First-principles data

Formula & Space group & Case & Functional & Result & experimental value \\
\hline
Li2TaNbO6 & R3 & -3% uniaxial strain along [11-20] & DFT-PBEsol & unit-cell parameter a 5.124 Å; unit-cell parameter c 13.90 Å; density ρ 6.162 g cm⁻³; mean nearest-neighbor separation 1.914 Å; min. O–1NN distance 1.880 Å; largest O–ligand distance in the first coordination shell 2.281 Å & - \\
AlBN₂ & Pmma & - & HSE06@PBE & calculated Eg (direct) 4.016 eV & - \\
ordered Cd₀.₅Zn₀.₅Cl₂ & - & 2D sheet & HSE06@PBE & ionisation energy 8.95 eV & - \\
zinc-blende CuCl & F-43m & +0.75% biaxial strain in the (110) plane & hybrid DFT (HSE06) & calculated Eg (direct) 2.320 eV & unstrained CuCl (γ, F-43m): band gap 3.39 eV \\
WAlN₂ & P3m1 & +1.2% biaxial strain in the (0001) plane & DFT-PBE & D(E) averaged from about 0.2 eV below to about 0.2 eV above EF 0.694 states/eV per atom; average Fermi velocity 2.397 10⁵ m/s & - \\
KTiAsCl₂ & P6̄m2 & - & GW (G0W0 from PBE) & calculated Eg (direct) 1.370 eV & - \\
YGaAl₂N₄ & C2/m & -0.5% uniaxial strain along [100] & PET-MAD-S 1.6 (machine-learned potential) & elastic strain energy 0.320 meV/atom; tension-positive uniaxial stress -2.015 GPa & - \\
In₂GaSb₃ & Imm2 & - & PET-MAD-S 1.6 (machine-learned potential) & θD^el 211.7 K & - \\
IrRhCo₂ & R3̄m & - & SevenNet-0 (machine-learned potential) & incompressibility 249 GPa & - \\
Pb₂GeSe₃ & P3m1 & P3m1 order with 33% unlike pairs & DFT-PBE & mean atomic volume 27.6 Å3/atom & - \\
In₂GaScSb₄ & P3m1 & - & MACE-MPA-0+D3(BJ) (machine-learned potential) & incompressibility 46 GPa & - \\
GaAlN2 & P3m1 & +1% biaxial strain in the (0001) plane & DFT-PBEsol & strain perpendicular to the (0001) plane -0.528 % & - \\